{"formula": "SrCaS₂", "sg": "R-3m", "xc": "vdW-DF-cx", "hole mass (harmonic mean over directions) [m_e]": 0.487}